DFT-r2SCAN gives Fe5Ni4Si3 (Imm2) (Imm2 order with 50% unlike pairs) a theoretical bandgap energy of 0.00 eV.